DFT results

crystal & symmetry & system & theory & remark & mean electron mass [m_e] & experimental value \\
\hline
Sr2TiSnO6 & Pmm2 & - & optB86b-vdW & doubtful & 1.15 & - \\
In$_4$Te$_2$SeS & P3m1 & under biaxial strain of -0.75% in the (0001) plane & vdW-DF-C09 & doubtful: the gap is so narrow that the bands may be inverted & 0.05 & - \\
Al$_2$AsPO$_8$ & P222 & - & PBE+D3 & - & 0.68 & - \\
Mg$_2$Zn$_2$S$_3$Se & Amm2 & under biaxial strain of +2% in the (100) plane & PW91 & - & 0.19 & - \\
PbSi5C6 & Cm & - & GLLB-SC & - & 0.33 & - \\
Al4Te2SeS & P3m1 & - & PBE+D3 & - & 0.45 & - \\
CdPbTe2 & P3m1 & - & optB88-vdW & - & 0.16 & - \\
MgSn$_3$O$_4$ (magnesium tin oxide) & Pmm2 & at p = 4.5 GPa & rev-vdW-DF2 & doubtful: the gap is so narrow that the bands may be inverted & 0.36 & - \\
BiSbS3 & - & sheet, +6% biaxial strain in its plane & PBEsol+D3(BJ) & doubtful: the gap is so narrow that the bands may be inverted & 0.14 & - \\
B-Ta$_2$O$_5$ & - & at p = 4 GPa & vdW-DF-cx & - & 1.40 & - \\
SnSi$_6$C$_7$ & R3m & biaxially strained by +2% in the (11-20) plane, cell otherwise fixed & DFT (PBE) & - & 0.43 & - \\
YScGaN3 & Imm2 & - & BLYP & - & 0.42 & - \\
MoS$_2$ (molybdenum sulfide) & - & 2D sheet, under an in-plane biaxial strain of +1.2% & DFT-LDA & - & 0.41 & - \\
Cu$_2$InGaO$_4$ (copper indium gallium oxide) & P2/m & - & DFT (PBEsol) & - & 0.49 & - \\
GePSe$_3$ & C2/m & - & WC & - & 0.19 & - \\
LaYH$_6$O$_6$ & P-6 & biaxially strained by +2.4% in the (0001) plane, cell otherwise fixed & DFT (r2SCAN) & - & 0.60 & - \\
LaLuO$_3$ (lanthanum lutetium oxide) & P-3m1 & - & RPBE & - & 1.61 & - \\
HfTi$_2$SiO$_8$ & Pm & - & GLLB-SC & - & 1.53 & - \\
HfSiC$_2$ & P6$_3$mc & - & PW91 & - & 0.33 & - \\
In3GaP4 & Cm & -1.5% biaxial strain in the (001) plane & DFT (r2SCAN) & - & 0.10 & - \\
GeHf$_5$N$_8$ & Pm & - & LAK & doubtful & 0.46 & - \\
In$_2$Al$_3$As$_5$ (indium aluminum arsenide) & C2 & under biaxial strain of -2% in the (001) plane & DFT (PBE) & - & 0.07 & - \\
ZnSnS$_3$ (zinc tin sulfide) & P3m1 & initial space group P3m1 & revPBE+D3 & - & 0.42 & - \\
ScAlO3 & C2/c & at 12 GPa & DFT (PBE) & - & 2.19 & - \\
InGa$_3$Al$_2$N$_6$ (indium gallium aluminum nitride) & Cm & under biaxial strain of -0.75% in the (001) plane & DFT (PBE) & - & 0.19 & - \\
HfZrTi$_2$O$_8$ (hafnium zirconium titanium oxide) & C222 & - & DFT (PBE) & - & 0.81 & - \\
SiO2 & Fddd & - & GLLB-SC & - & 0.56 & SiO2 (amorphous): electron mass 0.5 m_e (film, tunnelling effective mass, thermally grown thin oxide, Fowler-Nordheim tunnelling) \\
In$_2$GaAlN$_4$ (indium gallium aluminum nitride) & Pm & uniaxial strain ∥ [010]: +2% & DFT (PBEsol) & - & 0.10 & - \\
ScTaO$_4$ (scandium tantalum oxide) & P-4m2 & lattice parameters set to YTaO$_4$ values & MS2 & doubtful & 0.71 & - \\
ZnTiO$_3$ (zinc titanium oxide) & C2/m & - & LAK & - & 1.39 & - \\
Ba$_2$ZrSnO$_6$ (barium zirconium tin oxide) & P4/mmm & under biaxial strain of +1.2% in the (001) plane & DFT (PBEsol) & - & 0.31 & - \\
CdBeSeTe & P3m1 & - & DFT (PBE) & - & 0.11 & - \\